First-principles data

We ran r²SCAN+rVV10 on calcium-doped ZrO2 in the polar Pca2_1 phase, Ca on 6.25% of cation sites with compensating V_O on 3.12% of O sites (epitaxially strained to the (001) plane of the polar phase at -2% biaxial strain, in its own lowest-energy orientation, single Zr30Ca2O62 SQS) and found that its average Bader charge per Ca atom is 1.59 e, its average Bader charge per Zr atom is 2.68 e and its average Bader charge per O atom is -1.35 e. We ran LAK on r²SCAN geometries on an O atom (bonded to 3 Ga; 2.09 Å from the defect) at interstitial H (charge -1; as a hydroxyl; nearest metals Ga at 2.4 Å, In at 2.8 Å, Ga at 2.9 Å, Ga at 3.1 Å and Ga at 3.4 Å) in a-In-Ga-O (cation ratio In:Ga = 1:2) (remark: such values missed their lab check; a learned potential made the glass; metals trap two of the electrons, and in HSE06 such forms are almost never as stable as charge +1) and found that its ¹⁷O quadrupolar coupling constant C_Q is 4.06 MHz.